r²SCAN+rVV10 run on polar orthorhombic (Pca21) ZrO2 with Ca on 3.12% of the cation sites and compensating vacancies on 1.56% of the O sites, (001) film at 0% biaxial strain, one quasi-random Zr31CaO63 cell (remark: not checked against measurements) finished: calculated band gap Eg (counting any defect levels) = 3.9 eV
transition-state theory on r²SCAN+rVV10 run on clean TiN (100) facet, (2,4-dimethylpentadienyl)(ethylcyclopentadienyl)ruthenium adsorbed on a full inhibitor layer of pyridine (bound by pyridine → C5H4N* + ½ H2; 4.5 per nm²), less one molecule per cell,, A = 1.78 nm² per cell (remark: not checked against measurements; its electronic state is in doubt; with estimated vibrations) finished: log10 k_des (k_des in s⁻¹) for desorption of the intact molecule at 150 °C = 12.1
HSE06 run on cubic InP (F-43m, no. 216), Sb_In center finished: most positive stable charge state = 2 e, lowest stable charge state q = 0.00 e
scalar-relativistic LDA run on pair of neutral Mn and In atoms in vacuum, lowest state found, head-on (180° c.m. scattering), c.m. energies (remark: not checked against measurements) finished: internuclear separation at closest approach for E = 1 eV = 1.948 Å, internuclear separation at closest approach for E = 3 eV = 1.824 Å, internuclear separation at closest approach for E = 10 eV = 1.614 Å, internuclear separation at closest approach for E = 30 eV = 1.377 Å, internuclear separation at closest approach for E = 100 eV = 1.093 Å, internuclear separation at closest approach for E = 300 eV = 0.836 Å
r2SCAN run on a-InGaZnO (In:Ga:Zn = 5:1:6), O atom (of those within 4 Å) whose 1s level changes most at interstitial H (charge -1) (remark: such values missed their lab check; a learned potential made the glass; some sites include a lasting rearrangement of the glass; most sites probably have a lower form) finished: site-averaged magnitude of C_Q for ¹⁷O (16 sites) = 3.05 MHz, smallest magnitude of C_Q = e²qQ/h for ¹⁷O among 16 sites = 1.14 MHz, maximum magnitude of the ¹⁷O quadrupolar coupling constant C_Q over 16 sites = 5.50 MHz, 1σ spread in the magnitude of C_Q(¹⁷O) across 16 sites = 1.29 MHz, mean magnitude of the ¹⁷O quadrupolar coupling constant C_Q over the 3 sites coordinated by 2 In and 2 Zn = 2.70 MHz, mean magnitude of the ¹⁷O quadrupolar coupling constant C_Q over the 3 sites coordinated by 1 In and 3 Zn = 2.90 MHz
ωB97M-V//ωB97X-D3(BJ) run on the gas-phase dissociative electron attachment e⁻ + OEt → C2H5⁻ + O, parent molecule: ethoxyl radical (remark: not checked against measurements; a structure keeps a stray imaginary mode) finished: 0 K thermochemical limit for the reaction = 4.27 eV
optB86b-vdW on r²SCAN geometries run on Hf (P63/mmc, no. 194), Co_Hf center (remark: not checked against measurements) finished: heat of solution of Co from bulk cobalt = 0.81 eV
HSE06 + Boltzmann transport with a constant mean free path run on YPdAl (Pnma, no. 62), r2SCAN cell and atomic positions, with c > a > b (remark: the same calculation in r2SCAN missed its lab check; a component's sign depends on the scattering that is assumed) finished: low-field ordinary Hall constant at 295 K for a field applied along the a direction (positive if hole-like) = -2.21 ×10⁻¹⁰ m³/C, ordinary low-field Hall coefficient RH for B ∥ b at 295 K (negative for electrons) = -6.65 ×10⁻¹⁰ m³/C, ordinary weak-field Hall coefficient at 295 K with the field along the c axis (negative for electron-like carriers) = 4.08 ×10⁻¹⁰ m³/C, ordinary RH at 295 K (low-field limit, directional average, negative if electron-like) = -1.59 ×10⁻¹⁰ m³/C